Compound & Symmetry & System & Method & Longest center-to-vertex distance in the Ti coordination polyhedron [Å] & Volume change [%] \\
\hline
C54 TiSi$_2$ & Fddd & P = 6 GPa & PBEsol & 2.711 & -3.595 \\